rev-vdW-DF2 run on cyclo[CCH2CHCHCCHCHCH]_ad + O_ad → cyclo[CCHCHCHCCHCHCH]_ad + OH_ad on the (100) surface of Rh (remark: not checked against measurements) finished: surface reaction energy ΔE, each adsorbate in its own cell = -0.17 eV
RPBE//rev-vdW-DF2 run on SiH2Cl2* → SiH2Cl* + Cl*, Ni/Si-terminated NiSi(111), 1.3 iPr-amd nm⁻² precoverage, 1.54 nm² cell, iPr-amd: N,N'-diisopropylacetamidinate (remark: the clean surface's cell may differ in width; the clean surface's value is doubtful; it binds differently on the clean surface) finished: transition-state destabilisation relative to the clean surface, both energies referenced to the gas (positive = less stable) = 0.51 eV
r2SCAN+rVV10 run on rs-AlN with 12.5 cation% Sr and 12.5 cation% Hf, no applied stress, one SQS realization with cell contents Al36Sr6Hf6N48 finished: effective coordination number (ECN) of N = 4.3, mean N bond length = 2.026 Å
HSE06 run on α-quartz SiO2 in P3221, S on O's site next to interstitial Cu, charge 0, spin 1/2, about C1 symmetry, nucleus: Cu with 2 O at 2.15 to 2.22 Å, 1 S at 2.22 Å and 1 Si at 2.26 Å, part of the defect and with the most spin (remark: this charge is never the stable one) finished: spin density integrated over the atom's Voronoi cell = 0.308 electrons, s-orbital spin population in the atom's PAW sphere = 0.050 electrons, spin-up minus spin-down p occupation in the atom's PAW sphere = 0.037 electrons, atomic d spin population ρ_d (PAW sphere) = 0.061 electrons
rev-vdW-DF2 run on the reaction CH3OH* → CH3* + OH* on Ru(10-15) precovered with 1.2 dmbd per nm², 1.69 nm² cell, dmbd: 2,3-dimethylbutadiene finished: d(C–O) at the transition state for the bond being cleaved = 2.01 Å, ν_imag of the transition state (magnitude, slab frozen) = 573 1/cm, transition-state net Bader charge of the adsorbate = -0.30 e, ZPVE correction to the forward barrier height = -0.18 eV
binary-encounter-Bethe (BEB) theory on G0W0 levels//ωB97X-D3(BJ) run on gaseous GaCl2(OPh), name: dichloro(phenoxo)gallium (remark: not checked against measurements) finished: total electron-impact ionization cross section Q_ion(70 eV) = 24.0 Å², total electron-impact ionization cross section Q_ion(100 eV) = 23.5 Å², total electron-impact ionization cross section Q_ion(200 eV) = 18.9 Å², total electron-impact ionization cross section Q_ion(500 eV) = 11.4 Å², total electron-impact ionization cross section Q_ion(1000 eV) = 7.03 Å²
binary-encounter-Bethe (BEB) theory on G0W0 levels//ωB97X-D3(BJ) run on gaseous Ru(EtCp)Me(CO)2, name: dicarbonyl(ethylcyclopentadienyl)(methyl)ruthenium (remark: not checked against measurements) finished: total electron-impact ionization cross section Q_ion(10 eV) = 0.782 Å², total electron-impact ionization cross section Q_ion(12 eV) = 2.27 Å², total electron-impact ionization cross section Q_ion(15 eV) = 5.35 Å², total electron-impact ionization cross section Q_ion(20 eV) = 12.3 Å², total electron-impact ionization cross section Q_ion(30 eV) = 22.7 Å², total electron-impact ionization cross section Q_ion(50 eV) = 31.2 Å²
HSE06 run on a Si dangling bond (backed by three N) with P in place of the Si near the interface of Si3N4 on the polar faces of Al0.25Ga0.75N, 5.1 Å into the amorphous Si3N4 from interface 2, the N face, (000-1), of Al0.25Ga0.75N against Si3N4 (remark: one site in one model; one charge is only metastable; this method missed its lab check) finished: Fermi level position above the Al0.25Ga0.75N VBM where the stable charge state changes between -1 and -2 = 3.80 eV
PBEsol run on Ag on the Cu site at the (112)[1-10] symmetric tilt grain boundary of θ-CuAl2, solute concentration per unit boundary area: 1.21 nm⁻² (remark: not checked against measurements; may include another fault beside the boundary; a lower structure may exist) finished: segregation energy at the most favorable site relative to the corresponding bulk CuAl2 site, negative if segregating = -0.38 eV
PBEsol run on H at the fcc Au Σ5 (310)[001] symmetric tilt GB, area per solute atom of 0.54 nm² (remark: the same calculation in r2SCAN missed its lab check) finished: E_seg at the most stable segregation site, relative to an interstitial site in bulk Au (negative if bound) = -0.38 eV
r2SCAN on HSE06 geometries run on cassiterite (SnO2), Nb_{Sn}–Zn_{Sn}, charge +1, spin 1, about C1 symmetry, nucleus: Nb with 6 O at 1.83 to 2.10 Å, part of the defect, 4.89 Å from the atom with the most spin (remark: transition-metal guests' couplings missed their lab check; in a test radical the isotropic part was over 25% off the all-electron value) finished: isotropic HFCC of niobium-93 = -0.43 MHz, anisotropic hyperfine constant b of ⁹³Nb (A∥ = a + 2b) = 0.10 MHz
RPBE on r2SCAN geometries run on hexagonal Os in P63/mmc, vacancy-assisted La migration, substitutional on the Os site, paired with V_Os (remark: not checked against measurements) finished: activation energy for migration within the (001) plane = 3.79 eV, upper bound on the migration barrier for three-dimensional diffusion = 3.92 eV
r2SCAN+rVV10 run on TaN(100) (cubic, clean, distorted), surface Ta atom (bonded to 5 N, and to Cl of the adsorbate; 0.6 Å below the adsorbate-free surface's top heavy atom; one of 5 alike) beside intact adsorbed Si2Cl6, adsorbate coverage of 0.65 per nm² (remark: the thin slab distorts; the surface is metastable, as it has a lower form; partly dissociated, with a bond stretched by over 18%) finished: minimum bond distance r_min(Ta–N) = 2.19 Å, length of the longest tantalum–nitrogen bond = 2.30 Å, Ta–Cl(ads) bond length = 2.59 Å
HSE06 run on bixbyite In2O3, Mg_{In}–Sn_{In}, charge +1, spin 1/2, on the In site with 6 O at a mean 2.18 Å and the In site with 6 O at a mean 2.19 Å, about C1 symmetry, nucleus: Sn with 6 O at 2.06 to 2.10 Å, part of the defect, 5.13 Å from the atom with the most spin (remark: the isotropic part lacks core polarization) finished: tin-119 hyperfine tensor eigenvalue with the smallest absolute value = 3.01 MHz, intermediate-magnitude principal value of the ¹¹⁹Sn hyperfine tensor = 3.69 MHz, largest-magnitude principal value of the ¹¹⁹Sn hyperfine tensor = 3.93 MHz
rev-vdW-DF2//r2SCAN+rVV10 run on Cu2O bulk in Pn-3m, etch reaction 1/2 Cu2O(s) + H(Me2amd)(g) → Cu(Me2amd)(g) + 0.5 H2O(g) (Me2amd = N,N'-dimethylacetamidinate) (remark: only r2SCAN+rVV10 has a lab check's verdict) finished: net reaction energy per atom removed = 2.45 eV
r2SCAN with semicore states run on a-Ga2O3, Ga atom (bonded to 4 O at 1.76 to 1.91 Å), defect-free, melt-quenched sample 5 (remark: such values missed their lab check; a learned potential made the glass) finished: ⁷¹Ga quadrupole coupling constant (C_Q) = -26.9 MHz
TASK on r2SCAN+rVV10 geometries run on T-phase (P4mm) PbTiO3 (001) layer between two grounded Ir (001) contacts, 16-cation-plane film, TiO2-terminated at the bottom and PbO-terminated at the top, Ir (fcc) strained to the film in-plane lattice, sharp interfaces, single domain, polarization down, away from the top electrode (remark: not checked against measurements; carriers spilled into the film in r2SCAN+rVV10, so barriers and fields reflect a pinned band edge, not the interface) finished: electric field across the film thickness (negative when opposing the polarisation) = -4.7 MV/cm
RPBE//r2SCAN+rVV10 run on H-terminated Ge(001)-(2×1) except at the reaction site, reaction Cl* + H* → HCl(g) (recombinative desorption) at facing atoms of two dimer rows (Ge-Cl and Sn-H), cell cross-section 2.56 nm² parallel to the surface (remark: r2SCAN+rVV10 missed its lab check on barriers) finished: activation energy barrier (E_a) = 1.76 eV, ΔE‡_rev (adsorbed products) = 0.12 eV, overall energy barrier including desorption (largest rise from any state to a later one) = 1.76 eV
LDA run on polar orthorhombic (Pca21) ZrO2 with Al on 6.25% of the cation sites and compensating vacancies on 1.56% of the O sites, with the dopants filling adjacent cation planes in turn, normal to the polar phase's b axis, uniform P → −P switching, O through the cation planes via Pbcm, unstressed Zr30Al2O63 cell (remark: the same calculation in r2SCAN+rVV10 missed its lab check; real films switch at far lower fields) finished: theoretical intrinsic coercivity from the steepest slope of the polarization-reversal path, forward = 14.3 MV/cm, homogeneous-switching coercive field from the path's steepest slope, backward = 16.3 MV/cm
HSE06 on r2SCAN geometries run on amorphous In-Ga-Zn oxide (In:Ga:Zn = 1:2:1), O atom (bonded to 1 In and 2 Ga; 3.79 Å from the defect) at interstitial H (charge +1; as a hydroxyl; nearest metals Ga at 2.3 Å, Ga at 2.4 Å, In at 2.8 Å, Ga at 2.9 Å and In at 3.0 Å) (remark: such values missed their lab check; a learned potential made the glass; includes a lasting rearrangement of the glass) finished: oxygen-17 quadrupolar coupling C_Q = 5.44 MHz
r2SCAN run on orthorhombic HfO2 in Pca21, C_{O}–C_{O}, charge +4, at a 4-fold site of O, C1 symmetry, local vibrational mode: the 3rd highest of 4 finished: fractional contribution to the mode's kinetic energy from the defect's other carbon atom = 0.28, proportion of the vibrational mode's kinetic energy carried by an O neighbour 1.37 Å away from the C of the defect (greater share of 2 such neighbours) = 0.28, fraction of the mode's kinetic energy on an O atom 1.37 Å from the defect's C (smaller fraction of 2 such atoms) = 0.26, proportion of the vibrational mode's kinetic energy carried by one atom of the defect's carbon pair = 0.15
rev-vdW-DF2 run on AlH(CH3)2 on Al/Co-terminated CoAl(110) with 6.6 preadsorbed Cl atoms/nm², 0.91 nm² of surface per periodic cell finished: d(Al_ads–Co_surf), shortest = 2.74 Å, shortest bond from adsorbate Al to surface Al = 3.12 Å, d(H_ads–Co_surf), shortest = 1.54 Å, intramolecular Al–C bond length of the adsorbed species = 1.97 Å, intramolecular Al–H bond length of the adsorbed species = 1.86 Å
HSE06 run on alpha-Al2O3, Mg_{Al}–Y_{Al}, charge +2, spin 3/2, about C1 symmetry, nucleus: O with 3 Al at 1.89 to 2.14 Å, with the most spin finished: isotropic part of the ¹⁷O hyperfine tensor = -17.4 MHz, anisotropic part b of the ¹⁷O hyperfine interaction (A∥ = a_iso + 2b) = -37.5 MHz, ¹⁷O quadrupolar coupling constant C_Q = -11.9 MHz, quadrupolar asymmetry parameter η_Q = 0.29, spin density integrated over the atom's Voronoi cell = 0.725 electrons, s-orbital spin population in the atom's PAW sphere = 0.012 electrons
r2SCAN run on amorphous In-Ga oxide (In:Ga = 1:2), Ga atom (bonded to 5 O; 3.37 Å from the defect) at an O vacancy with one H 4.3 Å away (charge +1; as H on metal; the missing O was bonded to 1 In and 2 Ga; the metals nearest to the vacant site are Ga at 1.9 Å, In at 2.0 Å, Ga at 2.3 Å, In at 2.9 Å and Ga at 3.5 Å) (remark: such values missed their lab check; a learned potential made the glass) finished: ⁷¹Ga quadrupole coupling constant (C_Q) = 13.9 MHz, η_Q = 0.44